First-principles data

Q: What does r2SCAN+rVV10 give for one Rh atom adsorbed on Si(111) with each topmost Si atom capped by a single Cl (remark: the adatom is metastable, as it's lower once it enters or rearranges the surface; it lies within the top layers, so is no ordinary adatom; may depend on the cell and k-mesh)?
A: The distance to the nearest Si atom (at its lowest site) is 2.33 Å, the height above the clean surface's outermost atom (at its lowest site) is -2.75 Å and the magnitude of its Hirshfeld spin moment (at its lowest site) is 0.12 μB.